With r²SCAN, we obtain for an O atom (bonded to 3 In and 1 Ga; 3.91 Å from the defect) at an O vacancy holding two H (charge 0; as two H on metals; the missing O was bonded to 2 In and 2 Ga; nearest metals Ga at 1.8 Å, In at 2.3 Å, Ga at 2.5 Å, In at 2.6 Å and Ga at 3.5 Å) in amorphous oxide of In and Ga in the atomic ratio 3:1 (remark: not checked against measurements; a learned potential made the glass; with the core hole its sign may differ) a ΔEB(O 1s, initial state) with respect to the pristine-film O average of 0.42 eV and a ΔEB(O 1s, initial state) with respect to the same site in the defect-free cell of 0.04 eV. Calculations on an O atom (neighbours Zn at 1.97 Å (which has 4 O), Zn at 1.97 Å (5 O), In at 2.16 Å (5 O), In at 2.21 Å (5 O); 3.61 Å from the defect) at an O vacancy (charge +2; the missing O was bonded to 2 In and 2 Zn; nearest metals Zn at 2.1 Å, Zn at 2.3 Å, In at 2.4 Å, In at 2.4 Å and Zn at 2.8 Å) in amorphous In-Zn oxide (In:Zn = 1:2) with r²SCAN (remark: not checked against measurements; a learned potential made the glass; includes a lasting rearrangement of the glass; without the cell's charged background, about 0.2 eV higher per unit of positive charge; with the core hole its sign may differ) yield a ΔEB(O 1s, initial state) with respect to the pristine-film O average of -0.15 eV and a ΔEB(O 1s, initial state) with respect to the same site in the defect-free cell of -0.58 eV. With r²SCAN, we obtain for an O atom (bonded to 3 Ga; 2.50 Å from the defect) at an O vacancy holding two H (charge +2; as one H on metal and a hydroxyl; the missing O was bonded to 2 In and 2 Ga; nearest metals Ga at 1.8 Å, Ga at 1.9 Å, In at 2.7 Å, In at 3.2 Å and Ga at 3.5 Å) in amorphous oxide of In and Ga in the atomic ratio 2:1 (remark: not checked against measurements; a learned potential made the glass; includes a lasting rearrangement of the glass; without the cell's charged background, about 0.2 eV higher per unit of positive charge; with the core hole its sign may differ) a ΔEB(O 1s, initial state) with respect to the pristine-film O average of 0.47 eV and a ΔEB(O 1s, initial state) with respect to the same site in the defect-free cell of -0.11 eV. With r²SCAN, we obtain for an O atom (neighbours Ga at 1.86 Å (which has 4 O), Ga at 1.88 Å (4 O), Zn at 2.04 Å (4 O); 3.5 Å from the defect) at an O vacancy (charge 0; the missing O was bonded to 2 Ga and 1 Zn; nearest metals Ga at 1.2 Å, Ga at 1.7 Å, Zn at 2.7 Å, Ga at 3.1 Å and Zn at 3.3 Å) in amorphous oxide of Ga and Zn in the atomic ratio 1:1 (remark: not checked against measurements; a learned potential made the glass; with the core hole its sign may differ) a ΔEB(O 1s, initial state) with respect to the pristine-film O average of 0.37 eV and a ΔEB(O 1s, initial state) with respect to the same site in the defect-free cell of -0.88 eV. Calculations on an O atom (bonded to 1 In, 1 Ga and 1 Zn; 3.85 Å from the defect) at an O vacancy (charge +2; the missing O was bonded to 2 In and 1 Ga; nearest metals In at 2.3 Å, Ga at 2.6 Å, In at 2.8 Å, Zn at 3.0 Å and In at 3.8 Å) in amorphous 4:1:1 indium-gallium-zinc oxide with r²SCAN (remark: not checked against measurements; a learned potential made the glass; without the cell's charged background, about 0.2 eV higher per unit of positive charge; with the core hole its sign may differ) yield a ΔEB(O 1s, initial state) with respect to the pristine-film O average of 0.28 eV and a ΔEB(O 1s, initial state) with respect to the same site in the defect-free cell of -0.05 eV. Calculations on an O atom (bonded to 4 In; 3.45 Å from the defect) at an O vacancy (charge 0; the missing O was bonded to 2 In and 2 Zn; nearest metals Zn at 1.4 Å, Zn at 1.5 Å, In at 2.4 Å, In at 2.6 Å and Zn at 3.6 Å) in amorphous In-Ga-Zn oxide (In:Ga:Zn = 3:1:1) with r²SCAN (remark: not checked against measurements; a learned potential made the glass; with the core hole its sign may differ) yield a ΔEB(O 1s, initial state) with respect to the pristine-film O average of 0.66 eV and a ΔEB(O 1s, initial state) with respect to the same site in the defect-free cell of 0.06 eV. Calculations on an O atom (of a hydroxyl; neighbours Ga at 2.09 Å (which has 4 O), In at 2.40 Å (6 O), In at 2.40 Å (6 O); H at 0.973 Å; 0.97 Å from the defect) at interstitial H (charge -1; as a hydroxyl; nearest metals Ga at 2.6 Å, In at 2.6 Å, In at 2.6 Å, Ga at 3.1 Å and In at 3.2 Å) in amorphous oxide of In and Ga in the atomic ratio 1:1 with r²SCAN (remark: not checked against measurements; a learned potential made the glass; it may ionize in a larger cell; metals trap two of the electrons, and in HSE06 such forms are almost never as stable as charge +1; includes a lasting rearrangement of the glass; without the cell's charged background, about 0.2 eV higher per unit of positive charge; with the core hole its sign may differ) yield a ΔEB(O 1s, initial state) with respect to the pristine-film O average of 0.27 eV and a ΔEB(O 1s, initial state) with respect to the same site in the defect-free cell of -0.17 eV. With r²SCAN, we obtain for an O atom (bonded to 1 In and 2 Zn; 2.88 Å from the defect) at an O vacancy holding one H (charge -1; as H on metal; the missing O was bonded to 1 Ga and 2 Zn; nearest metals Zn at 1.4 Å, Ga at 1.8 Å, Zn at 2.0 Å, Zn at 3.4 Å and In at 3.6 Å) in amorphous 1:1:4 indium-gallium-zinc oxide (remark: not checked against measurements; a learned potential made the glass; it may ionize in a larger cell; metals trap two of the electrons, and in HSE06 such forms are almost never as stable as charge +1; without the cell's charged background, about 0.2 eV higher per unit of positive charge; with the core hole its sign may differ) a ΔEB(O 1s, initial state) with respect to the pristine-film O average of -0.80 eV and a ΔEB(O 1s, initial state) with respect to the same site in the defect-free cell of -0.16 eV.